Formula	Space group	Functional	E_form [eV per atom]
KBi3O4Cl2	Amm2	r²SCAN	-1.5